{"compound": "GaSb", "space_group": "P42/mnm", "method": "PET-OMAD-S (machine-learned potential)", "energy relative to zinc blende [meV atom⁻¹]": 77.07}